Simulation summary

compound, symmetry, system, functional, remark, result, measured
Si7Ge4Sn3, Cm, -, HSEsol, -, calculated band gap 0.8 eV, -
PbSnSSe(112̄0) surface, R3m, 6.3 Å thin film, WC, -, electron affinity 3.9 eV, -
Zr2N, P42/mnm, "(001) surface, 8.2 Å film", DFT (LDA), -, work function 3.3 eV, -
cooperite (platinum(II) sulfide), -, with -1% equibiaxial strain applied parallel to (001), DFT-PBEsol, -, calculated widest gap near the Fermi level 0.427 eV; calculated gap between filled and empty levels 0.427 eV, unstrained PtS (P42/mmc): optical gap 0.8 eV (298 K)
InGa₂As₂Sb, P3m1, -, DFT-PBEsol, -, volume 27 Å³/atom, -
TiNbRu₂, P4/mmm, -, DFT-PBE, without LO-TO splitting, highest zone-center phonon frequency 289 cm-1, -
Al₃PN₂(1 1 0) surface, Cmc2₁, 5.0 Å thin film, PBE0@PBE, -, electron affinity 3.3 eV, -
Zr₂InC MAX phase, P6₃/mmc, -, DFT-PBEsol, -, lattice constant a 3.328 Å; lattice constant c 14.93 Å, "a = 3.34, c = 14.91 Å (MAX phase)"